Simulation summary

r2SCAN meta-GGA predicts that the (011) surface of LaNb2N3 in Immm (ending in half a plane of La over N) has a surface energy of 1.61 J/m².
r2SCAN meta-GGA predicts that the (0001) surface of HfCuGa in P63/mmc (ending in half a plane of Hf over CuGa) has a surface energy of 1.99 J/m².
r2SCAN meta-GGA predicts that a (110) slab of PrRe4Si2 in #65 (top layer Si, then Re) has a surface energy of 2.65 J/m².
r²SCAN+rVV10 predicts that a (0001) slab of Zr2PS2 in #166 (top layer S, then Zr) has a surface energy of 0.17 J/m².
r2SCAN meta-GGA gives a (001) slab of beta-BaP2O6 (top layer O, then O and P) a surface energy of 0.36 J/m².
r2SCAN meta-GGA predicts that a (1110) slab of Zn4BeS5 in #119 (top layer Zn4BeS5, then Zn4BeS5) has a surface energy of 0.54 J/m².
r²SCAN+rVV10 predicts that the (100) surface of beta-TeO2 in Pbca (ending in Te over O) has a surface energy of 0.55 J/m².
r2SCAN meta-GGA gives the (011) surface of Mg2Ir2Ge in Immm (ending in half a plane of Ge over Ir) a surface energy of 1.65 J/m².